compound & space group & method & electronic DOS at the Fermi energy [per eV per atom] \\
\hline
trigonal V2CSe2 & No. 164 & r2SCAN+rVV10 & 0.21 \\
Mg2RhPd9 & P4/mmm & r²SCAN & 1.03 \\
orthorhombic PtTi6N4 & No. 63 & r²SCAN & 0.45 \\
monoclinic LaC & No. 12 & r²SCAN & 0.43 \\
tetragonal TiTaPd6 & No. 123 & r²SCAN & 0.74 \\
rhombohedral YbHgO2 & No. 166 & r²SCAN & 0.39 \\
cubic LiYCuIn & No. 216 & r²SCAN & 0.16 \\
Dy3NiSi2 & Pnma & r²SCAN & 0.41 \\
hexagonal HfTiAs2 & No. 187 & r²SCAN & 0.39 \\
trigonal AgZnAl & No. 156 & r²SCAN & 0.29 \\
La3YIn2 & Pmc21 & r²SCAN & 0.91 \\
monoclinic Ba8In2Bi & No. 12 & r²SCAN & 0.47 \\
orthorhombic Cu6Zn5Si & No. 65 & r²SCAN & 0.20 \\
rhombohedral Ba4Pt2I & No. 166 & r2SCAN+rVV10 & 0.45 \\
La2Pt4Al5 & Fmmm & r²SCAN & 0.34 \\
tetragonal VCo4Al5 & No. 123 & r²SCAN & 0.19 \\